HfSi$_{2}$Ta$_{2}$Zr [#107], (100)-oriented surface, 9.5 Å thin film | r²SCAN+SOC | work function 4.05 eV
Al$_{2}$BaS$_{2}$Se$_{2}$ [#66] | WC (remark: doubtful) | mean electron effective mass 0.72 m_e
AlLa$_{6}$Sb$_{2}$ [#189], (10-10)-oriented surface, 7.3 Å thin film | optB88-vdW (remark: doubtful: it includes the strain energy of another functional's geometry) | surface energy 0.94 J/m2
Pb$_{5}$S$_{4}$Se$_{4}$Sn$_{3}$ [#25], point defect In$_\text{Sn}$ (site 3 of 3), on 1 of 6 sublattice sites | r²SCAN | substitution energy 0.00 eV
CoIrNi$_{2}$Sc$_{4}$ [#166], (11-20)-oriented surface, 6.6 Å thin film | MACE-MPA-0 (machine-learned potential) | surface energy 1.39 J/m2
CoPt3 [P4/mmm], (110) surface, 7.7 Å film | LDA (remark: doubtful) | net magnetic moment 0.67 μB/atom
MoV [#221], point defect Hf$_\text{V}$, on 1 of 16 sublattice sites | r²SCAN | density of states within about 0.4 eV of the Fermi level 0.868 states/eV per atom
MgPd2As [Pnma], (001) surface, 11.2 Å film | HSEsol | work function 4.62 eV
Ge$_{9}$Si$_{7}$ [#8], neutral point defect V$_\text{Ge}$ (site 3 of 9), 48-site supercell, μ_Si at the Si-rich limit | HSE06 (remark: doubtful: it includes the strain energy of another functional's geometry) | formation energy 3.77 eV
Ta3Mn7FeAl [P3m1], neutral Ta vacancy (next to 3 Al, 3 Fe, 9 Mn and 1 Ta), 36-atom cell, from the pure elements | r²SCAN | formation energy 4.45 eV
orthorhombic lanthanum copper oxide | PBEsol+DMFT | largest lasting moment of a d shell in the paramagnet 0.793 μB | largest instantaneous moment of a d shell 0.919 μB
As$_{2}$Ca$_{2}$Pt [#12], (110)-oriented surface, 7.9 Å thin film | r²SCAN-L (remark: doubtful: it includes the strain energy of another functional's geometry) | surface energy 0.91 J/m2
AgCo$_{4}$Ru$_{3}$ [#1] | PBEsol | net magnetic moment 0.77 μB/atom
CaPb$_{4}$S$_{5}$ [#87], point defect Ga$_\text{Pb}$, on 1 of 12 sublattice sites | PBEsol | substitution energy 0.90 eV
SnGe3S2Se2 [R3m], (11-20) surface, 5.9 Å film | HSEsol | calculated band gap 0.82 eV
AsGa$_{2}$In$_{3}$NSb$_{3}$ [#1] | PBEsol | formation energy -0.06 eV/atom
AuNbPd$_{14}$ [#123], neutral point defect Au$_\text{Pd}$ (site 2 of 5), 32-atom cell, chemical potentials of the pure elements | HSE06 (remark: doubtful: it includes the strain energy of another functional's geometry) | formation energy -0.22 eV
Ru$_{2}$SiW [#123], (110)-oriented surface, 4.0 Å thin film | MVS | density of states within about 0.2 eV of the Fermi level 1.019 states/eV per atom
Ba$_{2}$PdSr$_{3}$ [#71], (100)-oriented surface, 11.0 Å thin film | HSEsol | calculated band gap 0.00 eV
MoRu$_{3}$Si$_{2}$ [#123], (101)-oriented surface, 11.0 Å thin film | MS1 (remark: doubtful: it includes the strain energy of another functional's geometry) | surface energy 3.00 J/m2
CdHg$_{4}$S$_{5}$ [#82] | BEEF-vdW | volume 27.6 Å³/atom
Pb$_{8}$S$_{4}$SeTe$_{3}$ [#2] | PBEsol | calculated widest gap near the Fermi level 0.340 eV | calculated gap between filled and empty levels 0.340 eV
BaV2O6 [C222], Ti substituting for V (site 1 of 2), 1 in 6 | PBEsol+SOC | net spin moment of the cell 0.999 μB | largest spin moment on one atom 0.409 μB | largest orbital moment on one atom, in size 0.003 μB
Si$_{2}$TiZr [#31], (100)-oriented surface, 3.7 Å thin film | MACE-MPA-0 (machine-learned potential) | surface energy 1.85 J/m2
As$_{5}$LaY$_{4}$ [#12], (100)-oriented surface, 11.9 Å thin film | r²SCAN | surface energy 1.70 J/m2
Pb$_{5}$S$_{2}$Se$_{3}$ [#71], (010)-oriented surface, 12.1 Å thin film | HSEsol | calculated band gap 1.61 eV
PdPtTi$_{2}$ [#12] | mBEEF (remark: doubtful: it includes the strain energy of another functional's geometry) | formation energy -0.87 eV/atom
BeSe$_{2}$Zn [#26], (010)-oriented surface, 6.6 Å thin film | PBEsol | electron affinity 3.23 eV
Ti2C [I41/amd], Pb substituting for Ti, 1 in 16 | r²SCAN | lattice constant a 6.138 Å | lattice constant c 8.686 Å | mean distance from the doped site to its 3 nearest neighbours 2.548 Å | change in volume per atom 2.184 %
diamond-cubic Ge [Fd-3m], Li substituting for Ge, 1 in 32 | r²SCAN | lattice constant a 5.683 Å | mean distance from the doped site to its 4 nearest neighbours 2.462 Å | change in volume per atom 0.433 %
InNi$_{2}$Sn$_{2}$ [#59] | r²SCAN (remark: doubtful) | density of states within about 0.2 eV of the Fermi level 0.319 states/eV per atom
BaBi2F12 [P-1], sheet, 2 layers | HSE06+D3(BJ) | calculated band gap 4.99 eV